Calculated properties

MACE-MPA-0 (machine-learned potential) predicts that the (100) surface of CaRh2GaGe (I4mm) (4.2 Å film) has a surface energy per unit area of 1.24 J/m².
BLYP gives tetragonal Ru1 V8(101) (I4/mmm) (slab thickness = 8.4 Å) (remark: doubtful: it includes the strain energy of another functional's geometry) a surface energy per unit area of 2.26 J/m².
GGA-PBEsol predicts that orthorhombic Al1 La1 Zn1(100) (Imm2) (slab thickness = 9.2 Å) has a surface energy per unit area of 1.21 J/m².
MACE-MPA-0 (machine-learned potential) predicts that hexagonal Al1 Au1 Hf1(10-10) (P-62m) (slab thickness = 5.8 Å) has a surface energy per unit area of 1.77 J/m².
MACE-MPA-0 (machine-learned potential) predicts that tetragonal Mo3 Ta5(110) (P4/mmm) (slab thickness = 6.8 Å) has a surface energy per unit area of 2.65 J/m².
r²SCAN predicts that cubic Mg1 Pd1 Zn1 Zr1(110) (F-43m) (slab thickness = 9.2 Å) has a surface energy per unit area of 1.51 J/m².
PET-OMat-S (machine-learned potential) predicts that the (010) surface of NbWAl6 (C2/m) (9.7 Å film) has a surface energy per unit area of 1.80 J/m².
HSE predicts that trigonal Ca1 O6 Ru2(11-20) (P-31m) (slab thickness = 7.8 Å) (remark: doubtful: it includes the strain energy of another functional's geometry) has a surface energy per unit area of 0.44 J/m².
WC gives the (311) surface of α′-Ag3In (Pm-3m) (7.5 Å film) (remark: doubtful: it includes the strain energy of another functional's geometry) a surface energy per unit area of 1.14 J/m².
vdW-DF gives the (001) surface of CaLaCuTe3 (P21/m) (9.6 Å film) (remark: doubtful: it includes the strain energy of another functional's geometry) a surface energy per unit area of 0.33 J/m².
HSE predicts that rhombohedral Mo3 Si2 V3(10-10) (R32) (slab thickness = 3.9 Å) (remark: doubtful: it includes the strain energy of another functional's geometry) has a surface energy per unit area of 2.88 J/m².
r²SCAN+D3(BJ) gives tetragonal Cu1 Pd2 Sc3(110) (P4/mmm) (slab thickness = 6.9 Å) a surface energy per unit area of 1.67 J/m².
r²SCAN predicts that the (100) surface of BaCoSi (P4/nmm) (9.7 Å film) has a surface energy per unit area of 0.94 J/m².
mBEEF gives the (10-10) surface of La4AgZn2Al (R-3m) (4.6 Å film) (remark: doubtful: it includes the strain energy of another functional's geometry) a surface energy per unit area of 0.84 J/m².
BEEF-vdW predicts that monoclinic Mo1 N3 Zr2(100) (C2/m) (slab thickness = 17.1 Å) (remark: doubtful: it includes the strain energy of another functional's geometry) has a surface energy per unit area of 2.23 J/m².
GGA-PBEsol predicts that the (100) surface of MoCr4 (I4/m) (9.7 Å film) has a surface energy per unit area of 3.51 J/m².
MACE-MPA-0 (machine-learned potential) predicts that hexagonal Ag1 Er1 Si1(10-10) (P-62m) (slab thickness = 6.0 Å) has a surface energy per unit area of 1.46 J/m².
r²SCAN gives tetragonal Cd1 S1 Se2 Zn2(100) (I-4m2) (slab thickness = 8.0 Å) a surface energy per unit area of 0.40 J/m².
optB88-vdW predicts that trigonal Hf2 N3 V1(10-10) (P-3m1) (slab thickness = 10.8 Å) (remark: doubtful: it includes the strain energy of another functional's geometry) has a surface energy per unit area of 2.79 J/m².
r²SCAN+D3(BJ)-ATM+SOC predicts that orthorhombic Cs1 Ga1 P1(100) (Immm) (slab thickness = 7.7 Å) (remark: doubtful: it includes the strain energy of another functional's geometry) has a surface energy per unit area of 0.76 J/m².
LDA predicts that rhombohedral Al1 Sb1 Te1 Zn1(11-20) (R3m) (slab thickness = 4.3 Å) (remark: doubtful: it includes the strain energy of another functional's geometry) has a surface energy per unit area of 0.53 J/m².
PET-OMat-S (machine-learned potential) predicts that tetragonal Ag1 Ga1 Sr2(110) (P4/mmm) (slab thickness = 13.5 Å) has a surface energy per unit area of 0.40 J/m².
LDA predicts that tetragonal Mg2 Ti1 Zr2(110) (I4/mmm) (slab thickness = 8.5 Å) (remark: doubtful: it includes the strain energy of another functional's geometry) has a surface energy per unit area of 1.55 J/m².
MACE-MPA-0 (machine-learned potential) gives tetragonal Ce1 Fe2 P2(100) (I4/mmm) (slab thickness = 7.6 Å) a surface energy per unit area of 1.69 J/m².
LDA predicts that tetragonal ordered PbSe0.5Te0.5(101) (P4/nmm) (slab thickness = 8.4 Å) (remark: doubtful: it includes the strain energy of another functional's geometry) has a surface energy per unit area of 0.52 J/m².
r²SCAN predicts that tetragonal Bi1 Lu2 O2(101) (I4/mmm) (slab thickness = 3.6 Å) has a surface energy per unit area of 0.92 J/m².
SevenNet-0 (machine-learned potential) gives tetragonal N1 O1 Zr4(110) (I4_1md) (slab thickness = 5.4 Å) a surface energy per unit area of 1.79 J/m².
r²SCAN predicts that tetragonal Ag1 Bi1 Sn1(110) (I4mm) (slab thickness = 11.9 Å) has a surface energy per unit area of 0.27 J/m².
WC predicts that monoclinic C1 La6 O5(010) (C2/m) (slab thickness = 16.4 Å) (remark: doubtful: it includes the strain energy of another functional's geometry) has a surface energy per unit area of 1.35 J/m².
HSE gives the (110) surface of TaIrSi (Pnma) (6.5 Å film) (remark: doubtful: it includes the strain energy of another functional's geometry) a surface energy per unit area of 3.03 J/m².
r²SCAN predicts that trigonal Br6 Cs2 Ir1 Li1(11-20) (P-3m1) (slab thickness = 14.9 Å) has a surface energy per unit area of 0.18 J/m².
PET-OMAD-S (machine-learned potential) predicts that hexagonal Pt1 Ru5(11-20) (P-6m2) (slab thickness = 8.1 Å) has a surface energy per unit area of 3.35 J/m².